Calculated properties

At the r²SCAN level, a (100) slab of WGe2 (No. 139) (6.6 Å thick) shows a D(E) averaged from about 0.2 eV below to about 0.2 eV above E_F of 0.726 states/eV per atom.
According to GGA-PBE, the (0001) surface of KMo3S3 (P63/m) (4.4 Å film) has an EA of 3.9 eV.
At the PBE+D3(BJ) level, As substituting for S (site 1 of 4) in HfSnS4 (P3m1) (1 in 16) (remark: doubtful: the moment doesn't fit the electron count, so bands are partly filled on this k-mesh) shows a theoretical largest gap near E_F of 0.342 eV and a theoretical E_LUMO − E_HOMO of 0.000 eV.
According to GGA-PBEsol, Cu2Ni (No. 71) has an E_form of 0.0 eV/atom.
According to PET-OMat-S (machine-learned potential), an ultrathin sheet of ordered W0.5Mo0.5Te0.25Se1.75 has a mixing enthalpy ΔH_mix with respect to WMoTe4 and WMoSe4 in the same 2D structure of -6.245 meV/atom.
According to PBE+D3(BJ), Sc2BiInTe6 (No. 6) has an E_form of -0.7 eV/atom.
At the PBE+D3(BJ) level, a (100) slab of ordered Ba0.5Sr0.5O2 (No. 31) (10.1 Å thick) shows a theoretical min. direct gap of 2.388 eV.
At the HSE level, SnZnHgSe2S2 (No. 5) shows a theoretical E_gap of 1.9 eV.